Relaxed structures from a DFT study of interstitial H near the interface of Al2SiO5 on GaN(0001)

They can include metastable forms and reference structures, such as a clean host or a free molecule. Learned potentials proposed many of the starting structures, and made any amorphous part.

A periodic cell (Al30Ga75H5N75O76Si15, charge -1), relaxed in r2SCAN:
276
Lattice="11.4785 0 0 -0.4415 11.47 0 0.5053 -0.5656 23.5528" pbc="T T T"
N 3.603 0.912 0.029
N 7.255 8.593 0.037
N 1.014 10.123 0.04
N 0.48 1.651 0.055
N 2.707 3.951 0.09
N 8.092 5.541 0.072
N 10.3 7.835 0.061
N 9.4 10.86 0.073
Ga 8.478 0.716 0.497
Ga 5.4 1.484 0.499
Ga 7.586 3.722 0.55
Ga 3.655 7.525 0.539
Ga 4.52 4.505 0.589
Ga 1.433 5.285 0.641
Ga 9.891 5.995 0.617
Ga 6.711 6.813 0.624
Ga 5.866 9.82 0.561
Ga 2.838 10.541 0.594
Ga 2.257 2.178 0.692
Ga 10.7 2.99 0.651
Ga 0.603 8.32 0.661
Ga 8.953 9.07 0.722
Ga -0.312 11.367 0.72
N 8.494 0.674 2.475
N 5.417 1.429 2.475
N 7.619 3.725 2.513
N 3.638 7.546 2.53
N 5.869 9.864 2.523
N 2.314 2.175 2.614
N 10.71 2.965 2.593
N 4.53 4.482 2.554
N 1.448 5.28 2.586
N 9.848 6.024 2.568
N 6.744 6.794 2.576
N 0.586 8.317 2.589
N 8.971 9.085 2.635
N 2.78 10.601 2.553
N -0.321 11.362 2.634
Ga 6.738 0.171 3.17
Ga 3.668 0.907 3.203
Ga 8.931 2.452 3.181
Ga 5.854 3.211 3.168
Ga 2.771 3.981 3.205
Ga 11.164 4.752 3.224
Ga 8.067 5.51 3.185
Ga 4.967 6.273 3.179
Ga 1.909 7.047 3.243
Ga 10.299 7.8 3.236
Ga 7.179 8.578 3.207
Ga 4.103 9.323 3.183
Ga 1.029 10.098 3.245
Ga 9.373 10.884 3.227
Ga 0.55 1.685 3.256
N 6.747 0.162 5.123
N 8.949 2.446 5.132
N 5.86 3.206 5.121
N 8.075 5.506 5.135
N 4.972 6.27 5.131
N 7.188 8.576 5.15
N 4.099 9.33 5.139
N 3.66 0.909 5.157
N 0.564 1.678 5.196
N 2.766 3.97 5.157
N 11.171 4.742 5.163
N 1.9 7.044 5.182
N 10.303 7.808 5.175
N 1.019 10.1 5.188
N 9.393 10.877 5.166
Ga 0.125 -0.11 5.835
Ga 8.504 0.671 5.803
Ga 5.423 1.429 5.793
Ga 2.34 2.186 5.819
Ga 10.712 2.96 5.798
Ga 7.622 3.72 5.774
Ga 4.538 4.487 5.777
Ga 1.458 5.258 5.812
Ga 9.843 6.019 5.787
Ga 6.736 6.783 5.771
Ga 3.674 7.55 5.816
Ga 0.589 8.319 5.846
Ga 8.96 9.081 5.793
Ga 5.857 9.847 5.794
Ga 2.788 10.595 5.837
N 8.517 0.667 7.744
N 5.417 1.423 7.734
N 10.722 2.96 7.744
N 7.625 3.717 7.718
N 4.531 4.475 7.719
N 9.858 6.019 7.721
N 6.735 6.782 7.706
N 8.985 9.077 7.73
N 5.857 9.841 7.73
N 11.606 -0.116 7.791
N 2.334 2.175 7.78
N 1.462 5.263 7.755
N 3.683 7.543 7.752
N 0.611 8.329 7.794
N 2.785 10.586 7.795
Ga 8.071 5.524 8.325
Ga 6.742 0.143 8.395
Ga 3.674 0.894 8.425
Ga 0.549 1.676 8.397
Ga 8.953 2.456 8.382
Ga 5.852 3.211 8.371
Ga 2.774 3.981 8.388
Ga 11.176 4.746 8.378
Ga 4.981 6.25 8.405
Ga 1.943 7.041 8.445
Ga 10.312 7.8 8.377
Ga 7.201 8.571 8.354
Ga 9.381 10.854 8.416
Ga 4.122 9.302 8.472
Ga 1.026 10.111 8.484
N 8.088 5.538 10.234
N 7.256 8.566 10.248
N 6.737 0.141 10.304
N 8.96 2.477 10.335
N 5.843 3.204 10.314
N 2.74 3.969 10.345
N 11.188 4.74 10.33
N 4.97 6.178 10.33
N 10.362 7.778 10.315
N 3.662 0.89 10.394
N 0.523 1.673 10.359
N 1.977 7.038 10.377
N 4.108 9.281 10.405
N 9.354 10.867 10.378
N 1.009 10.142 10.498
Ga 2.306 2.176 10.884
Ga 7.612 3.79 10.868
Ga 9.831 6.016 10.875
Ga 11.518 -0.087 11.04
Ga 8.446 0.689 10.951
Ga 5.449 1.39 10.961
Ga 10.708 2.983 10.972
Ga 4.511 4.448 10.99
Ga 1.466 5.293 10.976
Ga 6.703 6.819 10.975
Ga 0.642 8.285 10.967
Ga 8.975 9.021 10.966
Ga 5.888 9.686 11.139
Ga 2.854 10.559 11.113
Ga 3.829 7.507 11.251
O 5.743 7.918 12.255
H 6.954 5.942 12.4
H 9.149 8.814 12.467
O 2.222 2.076 12.748
O 7.58 3.785 12.727
O 9.728 5.626 12.73
O 5.932 10.611 12.706
O 8.385 1.103 12.825
O 5.448 1.828 12.815
O 0.909 8.16 12.815
O 11.11 0.339 12.902
O 11.066 3.118 12.897
O 4.086 4.133 12.856
O 1.126 5.421 12.88
O 3.236 10.419 12.916
O 3.458 6.968 12.975
Al 7.108 2.222 13.424
Al 0.612 1.759 13.509
Al 11.089 4.796 13.482
Al 8.087 5.417 13.527
Al 3.862 2.273 13.59
Al 2.021 6.651 13.826
Al 9.52 0.177 13.855
Al 6.043 7.349 13.902
O 8.091 10.138 14.006
O 7.87 7.157 14.171
Si 0.477 8.831 14.225
Si 6.404 10.214 14.164
Si 4.238 4.842 14.341
Si 2.824 10.82 14.4
O 5.548 5.74 14.488
O 10.412 8.869 14.515
O 1.282 10.21 14.493
O 3.442 0.929 14.659
Al 8.705 8.619 14.744
O 5.897 8.823 14.799
O 8.58 4.634 15.001
O 7.148 2.442 15.094
O 4.125 3.322 15.103
O 2.931 5.527 15.118
O 1.07 7.547 15.137
O 6.526 -0.133 15.249
O 0.769 1.714 15.188
O 11.13 5.224 15.26
O 9.734 0.727 15.446
O 3.532 10.319 15.862
Si 9.71 4.777 16.047
O 8.519 9.053 16.39
Al 11.522 6.768 16.486
Al 1.048 0.819 16.574
Si 6.66 2.455 16.573
Al 5.595 -0.347 16.673
Al 3.611 2.419 16.697
O 5.281 1.556 16.846
O 10.054 3.366 16.828
O 1.743 3.519 16.919
Al 2.755 5.046 16.944
O 0.75 10.582 16.923
Al 9.459 1.339 16.979
O 9.696 6.145 16.975
O 6.578 3.904 17.23
O 2.673 1 17.301
O 1.444 6.184 17.429
Al 2.646 10.661 17.419
O 7.758 1.61 17.532
O 11.144 8.158 17.486
Al 11.682 3.241 17.644
O 3.969 3.889 17.744
O 3.884 6.624 17.694
O 6.706 6.777 17.774
Si 8.122 9.653 17.787
O 6.519 10.121 17.762
O 11.275 1.393 17.862
Si 0.39 9.434 18.028
O 9.376 -0.327 18.152
O 2.027 9.067 18.229
O 4.206 10.826 18.241
Al 8.423 6.747 18.251
Si 5.306 6.894 18.538
Al 2.402 7.324 18.452
Al 5.521 4.07 18.596
O 8.44 8.454 18.843
O 11.301 4.103 19.104
Al 10.716 0.152 19.229
Al 5.445 10.058 19.221
O 8.824 5.306 19.276
O 4.956 8.301 19.303
O 11.241 10.219 19.256
Al 7.529 1.733 19.385
O 9.158 2.537 19.449
O 6.184 2.811 19.64
Si 9.766 4.083 19.647
O 5.349 5.571 19.56
O 7.125 0.074 19.964
O 2.079 6.949 20.06
O 10.677 0.894 20.891
O 5.371 10.022 21.082
O 1.762 -0.379 21.308
O 7.667 1.974 21.343
O 1.418 2.557 21.309
O 10.146 3.803 21.274
O 2.341 4.712 21.313
O 9.407 7.292 21.294
O 6.373 7.479 21.336
O 8.062 9.845 21.347
O 4.614 2.591 21.425
O 2.947 9.044 21.355
Al 9.44 2.138 21.529
Si 6.243 2.925 21.52
O 6.705 4.466 21.497
Al 5.678 5.862 21.506
O 0.29 6.006 21.468
Si 2.437 6.34 21.501
O 4.065 6.674 21.511
Al 4.624 8.429 21.513
O 0.255 8.632 21.451
Si 6.779 10.796 21.477
Al 0.473 4.22 21.591
Al 0.829 0.976 21.75
Al 7.947 8.126 21.689
Al 3.055 3.187 21.799
Si 1.538 9.583 21.818
Si 10.89 7.303 21.858
H 4.057 0.347 22.561
H 8.56 4.99 22.605
H 9.909 10.216 22.607
N 7.197 -0.349 23.251
N 9.482 1.924 23.424
N 6.326 2.682 23.42
N 2.328 6.509 23.372
N 11.707 4.158 23.52
N 5.489 5.703 23.528
N 4.648 8.727 23.486

A periodic cell (Al30Ga75H5N75O76Si15, net moment 1 μB), relaxed in r2SCAN:
276
Lattice="11.4785 0 0 -0.4415 11.47 0 0.5053 -0.5656 23.5528" pbc="T T T"
N 3.56 0.892 0.013
N 0.456 1.652 0.043
N 2.684 3.941 0.037
N 10.254 7.842 0.044
N 7.202 8.587 0.034
N 0.955 10.12 0.033
N 9.343 10.861 0.046
N 8.043 5.538 0.073
Ga 8.418 0.716 0.458
Ga 5.355 1.476 0.486
Ga 7.538 3.713 0.532
Ga 4.5 4.473 0.535
Ga 10.668 2.996 0.62
Ga 1.399 5.273 0.589
Ga 9.852 5.988 0.584
Ga 6.667 6.804 0.613
Ga 3.61 7.468 0.558
Ga 0.567 8.303 0.642
Ga 5.816 9.805 0.575
Ga 2.782 10.526 0.595
Ga 2.229 2.179 0.663
Ga 8.903 9.069 0.707
Ga -0.368 11.371 0.7
N 8.45 0.665 2.451
N 5.379 1.422 2.466
N 7.577 3.716 2.501
N 4.502 4.468 2.519
N 1.415 5.267 2.55
N 9.812 6.016 2.544
N 3.605 7.52 2.536
N 5.828 9.852 2.53
N 2.284 2.17 2.59
N 10.676 2.96 2.569
N 6.704 6.785 2.569
N 0.55 8.304 2.574
N 8.929 9.078 2.622
N 2.742 10.589 2.55
N -0.364 11.356 2.617
Ga 8.895 2.443 3.148
Ga 6.7 0.162 3.155
Ga 3.632 0.9 3.184
Ga 0.518 1.682 3.223
Ga 5.817 3.202 3.154
Ga 2.743 3.975 3.171
Ga 11.132 4.746 3.191
Ga 8.033 5.501 3.163
Ga 4.937 6.25 3.169
Ga 1.868 7.029 3.225
Ga 10.259 7.791 3.211
Ga 7.141 8.565 3.199
Ga 4.064 9.305 3.174
Ga 0.986 10.088 3.22
Ga 9.33 10.878 3.206
N 6.713 0.148 5.117
N 3.632 0.901 5.143
N 8.917 2.434 5.11
N 5.826 3.201 5.117
N 2.746 3.967 5.133
N 11.141 4.737 5.138
N 8.043 5.498 5.123
N 4.946 6.26 5.127
N 7.152 8.563 5.148
N 4.071 9.315 5.137
N 0.539 1.672 5.168
N 1.868 7.035 5.171
N 10.265 7.8 5.157
N 0.987 10.089 5.166
N 9.357 10.865 5.153
Ga 7.595 3.711 5.749
Ga 11.575 -0.116 5.796
Ga 8.471 0.66 5.779
Ga 5.395 1.421 5.771
Ga 2.314 2.187 5.784
Ga 10.685 2.952 5.757
Ga 4.509 4.486 5.773
Ga 1.431 5.243 5.78
Ga 9.811 6.01 5.763
Ga 6.707 6.771 5.766
Ga 3.644 7.534 5.802
Ga 0.55 8.31 5.816
Ga 8.922 9.068 5.777
Ga 5.828 9.833 5.787
Ga 2.757 10.585 5.804
N 8.484 0.65 7.733
N 5.4 1.419 7.725
N 10.704 2.948 7.707
N 7.603 3.704 7.706
N 4.514 4.494 7.731
N 1.442 5.246 7.726
N 9.827 6.009 7.707
N 6.712 6.769 7.714
N 8.937 9.06 7.725
N 5.835 9.823 7.743
N 11.585 -0.125 7.755
N 2.323 2.185 7.75
N 3.657 7.528 7.753
N 0.567 8.323 7.771
N 2.765 10.578 7.768
Ga 0.542 1.669 8.347
Ga 8.944 2.44 8.332
Ga 5.825 3.214 8.345
Ga 11.155 4.736 8.334
Ga 8.048 5.507 8.313
Ga 6.713 0.134 8.367
Ga 3.647 0.892 8.379
Ga 2.76 3.984 8.385
Ga 4.971 6.262 8.435
Ga 1.894 7.027 8.386
Ga 10.268 7.793 8.363
Ga 7.173 8.542 8.377
Ga 4.085 9.293 8.441
Ga 1.006 10.106 8.442
Ga 9.366 10.835 8.374
N 8.065 5.498 10.24
N 6.705 0.138 10.327
N 3.654 0.89 10.339
N 0.543 1.664 10.3
N 8.969 2.445 10.296
N 5.818 3.223 10.299
N 11.175 4.731 10.278
N 1.898 7.029 10.318
N 10.293 7.776 10.306
N 7.192 8.534 10.304
N 9.35 10.841 10.328
N 2.758 3.992 10.361
N 4.986 6.253 10.41
N 4.095 9.266 10.402
N 1.015 10.141 10.453
Ga 7.611 3.727 10.792
Ga 9.825 5.995 10.848
Ga 8.472 0.662 10.874
Ga 5.404 1.427 10.915
Ga 2.315 2.181 10.854
Ga 10.736 2.967 10.912
Ga 0.574 8.301 10.919
Ga 11.524 -0.093 10.975
Ga 4.519 4.498 11.038
Ga 1.43 5.28 10.963
Ga 6.768 6.78 11.028
Ga 8.937 9.021 11.025
Ga 5.874 9.791 10.985
Ga 3.639 7.493 11.134
Ga 2.845 10.579 11.097
H 9.151 8.986 12.535
O 2.315 2.034 12.72
O 7.597 3.67 12.678
O 9.745 5.539 12.681
O 0.836 8.228 12.731
O 11.156 0.332 12.821
O 8.312 0.916 12.751
O 5.478 1.765 12.788
O 11.198 3.09 12.774
O 7.109 6.533 12.787
O 6.175 9.698 12.755
O 3.491 10.633 12.84
O 4.237 4.198 12.925
O 1.144 5.431 12.851
O 3.47 7.087 12.898
Al 8.092 5.246 13.32
Al 7.131 2.102 13.389
Al 0.672 1.733 13.468
Al 11.11 4.734 13.478
Al 3.915 2.283 13.574
Al 9.582 0.162 13.759
Al 2.108 6.605 13.82
Si 0.639 8.928 14.161
Si 6.642 9.793 14.251
O 8.284 10.119 14.299
O 1.479 10.291 14.321
Si 3.004 10.878 14.348
H 9.712 3.891 14.523
Si 4.328 4.822 14.467
O 10.631 9.191 14.601
O 3.602 0.972 14.727
O 7.289 2.421 15.049
O 5.556 5.657 14.966
O 0.93 1.793 15.128
O 4.205 3.27 15.102
O 8.175 5.402 15.113
O 2.92 5.456 15.092
O 11.14 5.49 15.136
O 1.213 7.639 15.062
O 6.401 8.391 15.076
O 6.006 10.99 15.108
O 9.839 1.067 15.159
Al 6.842 6.72 15.533
Al 9.233 9.245 15.56
Si 9.656 4.889 15.736
O 3.578 10.275 15.816
O 8.364 7.766 15.987
Al 11.536 6.836 16.369
Si 6.795 2.384 16.543
Al 1.13 1.069 16.623
Al 9.576 1.758 16.65
Al 3.856 2.273 16.595
Al 5.205 10.994 16.647
O 5.469 1.416 16.784
O 9.973 3.558 16.768
O 0.769 10.762 16.809
O 9.799 6.114 16.945
O 9.093 10.332 16.895
O 1.547 3.612 17.021
Al 2.688 4.994 16.96
O 6.597 3.826 17.17
O 11.022 8.339 17.185
O 2.77 1.061 17.307
Al 2.618 10.677 17.326
O 7.961 1.592 17.424
O 1.392 6.249 17.363
O 6.621 6.692 17.429
O 3.812 6.546 17.639
O 3.979 3.773 17.665
O 11.156 1.529 17.79
Al 11.516 3.462 17.753
Si 0.286 9.583 17.843
O 6.537 10.236 17.812
Al 8.464 6.855 18.031
O 1.892 9.099 18.11
Si 8.151 10.027 18.158
O 4.155 10.745 18.173
Si 5.267 6.824 18.395
Al 2.349 7.366 18.375
Al 5.544 3.952 18.555
O 8.361 8.512 18.71
O 8.988 -0.069 19.075
O 5.036 8.257 19.084
O 11.108 10.365 19.065
O 8.72 5.459 19.205
Al 5.338 10.04 19.245
Al 10.667 0.357 19.271
O 11.197 4.253 19.252
Al 7.675 1.508 19.357
O 5.439 5.532 19.415
O 9.117 2.669 19.47
O 6.295 2.698 19.559
Si 9.605 4.231 19.706
O 6.705 0.082 20.046
O 2.05 6.957 19.973
O 10.729 1.035 20.929
O 5.23 9.875 21.108
O 1.761 -0.389 21.277
O 7.692 1.862 21.318
O 1.423 2.569 21.259
O 4.608 2.705 21.295
O 10.008 3.937 21.333
O 2.268 4.733 21.257
O 9.351 7.322 21.281
O 6.308 7.434 21.334
O 7.886 9.821 21.29
Si 6.269 2.871 21.39
O 6.728 4.424 21.415
Si 2.366 6.364 21.439
O 4.028 6.597 21.43
O 0.154 8.697 21.416
O 2.854 8.902 21.404
Al 9.427 2.207 21.536
Al 0.414 4.26 21.494
Al 5.663 5.803 21.466
O 0.294 6.081 21.456
Si 6.593 10.752 21.488
Al 4.554 8.334 21.635
Al 0.865 0.999 21.743
Al 3.037 3.229 21.735
Al 7.867 8.114 21.689
Si 10.836 7.343 21.843
Si 1.48 9.572 21.815
H 4.013 0.317 22.545
H 8.514 4.978 22.606
H 9.872 10.213 22.58
N 7.11 -0.388 23.255
N 2.301 6.504 23.346
N 9.442 1.932 23.425
N 6.299 2.65 23.357
N 11.671 4.16 23.465
N 5.458 5.675 23.49
N 4.591 8.68 23.538

A periodic cell (Al30Ga75H5N75O76Si15, net moment 1 μB), relaxed in r2SCAN:
276
Lattice="11.4785 0 0 -0.4415 11.47 0 0.5053 -0.5656 23.5528" pbc="T T T"
N 3.588 0.924 0.018
N 10.278 7.846 0.048
N 7.235 8.611 0.033
N 0.989 10.135 0.027
N 0.474 1.664 0.058
N 2.701 3.964 0.078
N 8.079 5.552 0.064
N 9.378 10.873 0.066
Ga 8.453 0.719 0.503
Ga 5.385 1.499 0.488
Ga 3.639 7.53 0.545
Ga 7.571 3.739 0.56
Ga 4.518 4.513 0.568
Ga 1.421 5.295 0.631
Ga 9.875 6.008 0.612
Ga 6.699 6.828 0.62
Ga 0.581 8.33 0.65
Ga 5.845 9.833 0.566
Ga 2.813 10.555 0.591
Ga 2.25 2.193 0.689
Ga 10.698 3.001 0.668
Ga 8.935 9.081 0.719
Ga -0.334 11.378 0.715
N 8.47 0.683 2.479
N 5.399 1.444 2.469
N 7.598 3.739 2.519
N 4.516 4.493 2.541
N 3.619 7.553 2.532
N 5.848 9.876 2.527
N 2.758 10.612 2.549
N 2.295 2.188 2.611
N 10.693 2.976 2.603
N 1.428 5.289 2.579
N 9.827 6.034 2.567
N 6.726 6.805 2.575
N 0.562 8.326 2.582
N 8.948 9.094 2.635
N -0.345 11.373 2.63
Ga 6.714 0.183 3.169
Ga 3.648 0.919 3.193
Ga 8.909 2.462 3.18
Ga 5.834 3.223 3.168
Ga 2.757 3.993 3.193
Ga 11.144 4.765 3.223
Ga 8.048 5.522 3.188
Ga 4.951 6.281 3.173
Ga 1.886 7.057 3.233
Ga 10.275 7.81 3.234
Ga 7.157 8.587 3.208
Ga 4.08 9.334 3.178
Ga 1.004 10.108 3.233
Ga 9.351 10.892 3.225
Ga 0.532 1.693 3.253
N 6.721 0.172 5.133
N 8.924 2.455 5.139
N 5.837 3.221 5.13
N 8.052 5.514 5.149
N 4.955 6.279 5.135
N 4.075 9.338 5.143
N 3.634 0.921 5.153
N 0.539 1.686 5.198
N 2.75 3.983 5.155
N 11.145 4.753 5.171
N 1.876 7.054 5.18
N 10.272 7.817 5.183
N 7.159 8.58 5.162
N 0.989 10.111 5.181
N 9.366 10.882 5.171
Ga 11.576 -0.101 5.83
Ga 8.483 0.679 5.796
Ga 5.394 1.444 5.78
Ga 2.314 2.2 5.805
Ga 10.688 2.967 5.79
Ga 7.6 3.728 5.777
Ga 4.516 4.502 5.779
Ga 1.437 5.264 5.795
Ga 9.817 6.028 5.792
Ga 6.714 6.786 5.779
Ga 3.651 7.555 5.799
Ga 0.561 8.332 5.827
Ga 8.927 9.091 5.794
Ga 5.832 9.855 5.79
Ga 2.757 10.607 5.814
N 5.379 1.447 7.735
N 10.694 2.965 7.748
N 7.602 3.72 7.745
N 4.511 4.502 7.741
N 1.44 5.265 7.749
N 6.714 6.775 7.741
N 11.567 -0.111 7.8
N 8.494 0.673 7.754
N 2.301 2.193 7.778
N 9.826 6.027 7.75
N 3.657 7.544 7.753
N 0.575 8.344 7.786
N 8.932 9.084 7.75
N 5.829 9.851 7.751
N 2.746 10.598 7.782
Ga 6.713 0.179 8.347
Ga 8.05 5.512 8.345
Ga 3.629 0.906 8.397
Ga 0.522 1.681 8.39
Ga 8.936 2.454 8.379
Ga 5.821 3.229 8.37
Ga 2.757 3.989 8.384
Ga 11.16 4.745 8.354
Ga 4.957 6.269 8.423
Ga 1.899 7.048 8.391
Ga 10.279 7.825 8.359
Ga 7.161 8.562 8.361
Ga 4.067 9.315 8.423
Ga 9.35 10.854 8.427
Ga 0.991 10.125 8.476
N 6.697 0.204 10.284
N 5.814 3.236 10.335
N 11.181 4.743 10.324
N 8.079 5.505 10.316
N 1.916 7.043 10.335
N 10.314 7.82 10.304
N 7.156 8.538 10.305
N 3.609 0.896 10.371
N 0.491 1.676 10.367
N 8.95 2.459 10.358
N 2.75 3.985 10.359
N 4.968 6.242 10.41
N 4.066 9.286 10.382
N 9.309 10.84 10.417
N 0.977 10.157 10.511
Ga 9.861 6.043 10.808
Ga 5.363 1.437 10.914
Ga 2.272 2.19 10.877
Ga 7.596 3.731 10.872
Ga 1.46 5.287 10.948
Ga 6.737 6.767 10.941
Ga 0.596 8.309 10.947
Ga 5.844 9.851 10.869
Ga 8.431 0.681 10.965
Ga 10.699 2.992 10.966
Ga 4.498 4.482 11.047
Ga 8.911 9.011 11.015
Ga 11.481 -0.077 11.064
Ga 3.657 7.519 11.127
Ga 2.813 10.579 11.12
H 8.974 8.667 12.512
O 6.04 10.191 12.604
O 2.162 2.136 12.75
O 7.389 3.496 12.734
O 9.948 5.879 12.713
O 5.292 1.675 12.806
O 6.992 6.537 12.791
O 0.991 8.143 12.77
O 11.041 0.403 12.932
O 8.269 0.959 12.855
O 11.039 3.2 12.905
O 4.167 4.153 12.925
O 1.274 5.435 12.868
O 3.627 7.115 12.927
O 3.328 10.469 12.894
H 8.022 3.798 13.419
Al 0.56 1.81 13.526
Al 6.899 1.89 13.507
Al 11.218 4.869 13.465
Al 3.767 2.26 13.612
Al 8.494 6.108 13.641
Al 2.189 6.688 13.79
Al 9.488 0.21 13.927
Si 6.416 10.072 14.118
O 8.105 10.127 14.115
Si 0.567 8.816 14.18
Al 6.287 7.108 14.389
O 1.316 10.218 14.406
Si 2.848 10.824 14.371
Si 4.275 4.771 14.453
O 10.502 8.879 14.453
O 3.342 0.924 14.665
O 8.71 4.705 14.706
O 8.102 7.313 14.84
O 5.865 8.71 14.772
O 5.539 5.63 14.866
Al 8.903 8.853 15.042
O 6.394 -0.173 15.055
O 7.102 2.473 15.078
O 4.065 3.264 15.14
O 2.954 5.537 15.102
O 1.164 7.551 15.099
O 0.71 1.767 15.208
O 11.17 5.27 15.245
O 9.661 0.796 15.507
O 3.535 10.311 15.83
Si 9.701 4.795 15.952
Al 0.11 6.753 16.442
Al 1.013 0.797 16.547
Al 5.585 -0.323 16.618
Si 6.609 2.465 16.568
O 8.867 9.535 16.568
O 10.032 3.373 16.695
O 5.237 1.551 16.797
Al 3.538 2.433 16.755
O 0.728 10.552 16.827
O 1.794 3.529 16.893
O 9.631 6.119 16.912
Al 9.431 1.46 17.049
Al 2.798 5.078 16.969
O 6.576 3.92 17.209
O 2.626 0.98 17.308
O 1.464 6.186 17.423
O 11.142 8.123 17.425
Al 2.632 10.652 17.387
O 7.678 1.582 17.487
Al 11.689 3.254 17.542
O 3.877 6.624 17.68
O 6.695 6.798 17.686
O 6.526 10.173 17.73
O 11.281 1.419 17.833
O 3.985 3.897 17.772
Si 8.147 9.808 17.933
Si 0.352 9.431 17.958
Al 8.399 6.742 18.236
O 1.994 9.076 18.195
O 4.194 10.834 18.189
O 9.265 -0.16 18.412
Si 5.314 6.918 18.499
Al 2.401 7.345 18.456
Al 5.548 4.092 18.604
O 8.384 8.462 18.817
O 11.275 4.146 18.965
O 9.172 2.555 19.226
O 4.959 8.329 19.227
Al 5.415 10.091 19.204
O 11.192 10.241 19.163
Al 10.747 0.23 19.264
O 8.811 5.317 19.255
Al 7.558 1.719 19.361
O 5.39 5.61 19.531
O 6.22 2.825 19.623
Si 9.765 4.076 19.561
O 7.011 0.108 19.976
O 2.054 6.958 20.053
O 10.695 0.942 20.917
O 5.325 10.015 21.074
O 10.162 3.763 21.181
O 1.73 -0.381 21.278
O 7.739 2.026 21.28
O 1.431 2.572 21.297
O 2.321 4.734 21.308
O 9.374 7.322 21.278
O 6.346 7.511 21.33
O 8.017 9.868 21.308
O 4.628 2.657 21.389
O 0.233 6.002 21.443
O 0.226 8.639 21.429
O 2.918 9.032 21.353
Si 6.269 2.954 21.483
O 6.72 4.499 21.476
Al 5.679 5.884 21.502
Si 2.436 6.359 21.494
O 4.06 6.682 21.485
Al 4.601 8.44 21.547
Si 6.725 10.802 21.471
Al 9.473 2.144 21.605
Al 0.466 4.233 21.594
Al 7.92 8.153 21.688
Al 0.852 0.997 21.761
Al 3.062 3.216 21.784
Si 10.858 7.309 21.841
Si 1.509 9.585 21.807
H 4.043 0.355 22.55
H 8.536 5.001 22.596
H 9.891 10.23 22.6
N 7.173 -0.336 23.238
N 6.332 2.689 23.384
N 2.312 6.523 23.357
N 9.474 1.937 23.462
N 11.688 4.164 23.511
N 5.478 5.717 23.515
N 4.626 8.735 23.495
